Calculated properties

| compound | system | theory | remark | core-level Ir 4f7/2 binding-energy shift (relative to Ir bonded to 6 O in gaseous Ir(acac)3) [eV] |
|---|---|---|---|---|
| Si(100)-(2×1):H with H–Si–Si–H dimers | Ir atom (in C10H14IrO4; bonded to 4 O, and to Si of the surface) of the adsorbed product of the step Si-H* + Ir(acac)3 → Si-Ir(acac)2* + Hacac, surface coverage 0.85 nm⁻² | PBEsol ΔSCF on r2SCAN+rVV10 geometries | not checked against measurements; the product may have lower forms; less sure for a transition metal in a compound | -1.06 |
| gaseous (1,5-cyclooctadiene)(ethylcyclopentadienyl)iridium (Ir(EtCp)(cod)) | Ir atom (bonded to 9 C), isolated, in vacuum | RPBE ΔSCF on r2SCAN+rVV10 geometries | its lab check passed, but lacked some of these elements; less sure for a transition metal in a compound | -0.66 |